Simulation summary

Tl2SbF5 (Fmm2)
functional: vdW-DF-cx
D_calc: 6.45 g/cc

Ga3GeS3 (R-3m)
functional: r2SCAN+D4
electron density-of-states effective mass: 0.32 m_e
smallest splitting between the lowest and next conduction bands near the conduction band minimum: 0.13 eV
electron effective mass in the lightest direction: 0.27 m_e
heaviest principal electron mass: 0.40 m_e
CB to CB+1 separation ΔE at the CBM k-point: 0.40 eV
m*_DOS,h: 0.86 m_e

LiCaCd (Pnma)
functional: r2SCAN, for the best-conducting or the mean polarisation
remark: above a zero of ε1 at 3.64 eV that is too damped to count
lowest plasmon energy for the most conductive or the average polarisation: 8.57 eV

CaIn4P4 (P-3m1)
functional: r²SCAN
B0: 62 GPa

InAlN2 (I-42d)
functional: HSE
atomic volume: 12.6 Å^3/atom

SiH2 (Pnma)
functional: r2SCAN+rVV10
calculated Eg (direct): 3.46 eV

KSrBiZrO6 (F-43m)
functional: HSE
calculated VBM–CBM gap: 3.29 eV

MoRh2Al2Ge3 (P-1), wavelength: 633, thickness: 10
functional: r2SCAN, from the optical spectrum
free-carrier plasma frequency ωp: 1.60 eV

BeCrF6 (R-3)
functional: harmonic phonons (r2SCAN+U, with PBE+U's Born charges)
lowest ω_opt(Γ) (r2SCAN+U, < 0 if imaginary): 147 cm⁻¹
r2SCAN+U maximum zone-center phonon frequency without the nonanalytic correction: 674 cm⁻¹
lowest phonon frequency at cell-doubling wave vectors (r2SCAN+U, negative if imaginary): -160 cm⁻¹
largest imaginary phonon frequency (r2SCAN+U, reported as negative, 0 if none): -160 cm⁻¹
highest r2SCAN+U phonon frequency: 742 cm⁻¹

SrCuN (P42/mmc), temperature: 300
functional: scattering in proportion to the density of states in r2SCAN with spin-orbit coupling
Seebeck coefficient S at 300 K and zero doping for a scattering rate proportional to the density of states: -108 uV/K

ScCoSi (Pnma)
functional: r²SCAN
width of the photon-energy range with indefinite permittivity: 0.00 eV
CIELAB lightness: 76
LSPR quality factor −ε′/ε″ (λ = 633 nm): 0.00

Heusler Pd2HfAl (Fm-3m)
functional: r²SCAN
net magnetization: 0.00 Bohr magnetons per atom

Na2Sb(AsF6)F6 (P-3)
functional: r²SCAN
net magnetization: 0.00 Bohr magnetons per atom

WO2I2 (Imm2)
functional: r2SCAN+rVV10
D_calc: 6.36 g/cc
energy relative to the most stable decomposition products: -27 meV per atom
E_coh per atom: 4.75 eV atom⁻¹
observed: WO2I2 (phase not stated): density 6.39 g/cm³

Rb3TaO4 (I-42m)
functional: r2SCAN+rVV10
atomic volume: 22.1 Å^3/atom

AgIn2S3I (Imm2), temperature: 300
functional: Boltzmann equation in PET-MAD, on a structure that the potential relaxed and DFT didn't
direction-averaged lattice thermal conductivity at 300 K from the phonon BTE with a machine-learning interatomic potential: 0.87 W/m·K
isotopically pure mean κL at 300 K (MLIP, BTE): 0.88 W/m·K
MLIP-predicted mean relative line width of the phonon modes at 300 K from the Peierls-Boltzmann equation: 5.3 %
relative weight of the Wigner coherence term in κ_lat at 300 K (BTE with an ML interatomic potential): 22 %
four-phonon scattering fraction for heat-carrying phonons at 300 K (BTE, MLIP): 12 %
cutoff MFP giving half of the total lattice thermal conductivity at 300 K by the BTE with a machine-learned force field: 28.5 nm

Zr2NbSi (I-4)
functional: r²SCAN
formation energy from the elements: -0.51 eV atom⁻¹

Ba2Rh3Ir2B4 (Fmmm)
functional: r²SCAN
D_calc: 10.07 g/cc
energy relative to the most stable decomposition products: 7 meV per atom
E_coh per atom: 5.96 eV atom⁻¹
total DOS at the Fermi energy: 0.41 per eV per atom

TlCa2SbTe4 (Cmmm)
functional: rev-vdW-DF2
D_calc: 5.78 g/cc
energy relative to the most stable decomposition products: 20 meV per atom

Ti2CH2 (P-3m1)
functional: r²SCAN
formation energy from the elements: -0.84 eV atom⁻¹

rubidium tetrafluoroborate (RbBF4) (I41/amd)
functional: r2SCAN+rVV10
net magnetization: 0.00 Bohr magnetons per atom

Ti3TlN (Pm-3m)
functional: r2SCAN+rVV10
maximum local magnetic moment: 0.46 μB
Js: 0.00 T
absolute value of the spin polarization at EF: 0.0 %
energy gain of the FM state over the most stable alternative spin configuration: -13.5 meV per magnetic atom

Y2InGe2 (P4/mbm)
functional: r2SCAN, for the best-conducting or the mean polarisation
lowest plasmon energy for the most conductive or the average polarisation: 14.53 eV

Pb2SeI2 (R-3m)
functional: r2SCAN+rVV10
atomic volume: 36.5 Å^3/atom